We ran DFT-r2SCAN on KAsF₆ in F4̄3m and found that its density is 2.79 g/cm³, its energy above competing phases is 30 meV/atom and its cohesive energy is 3.74 eV/atom.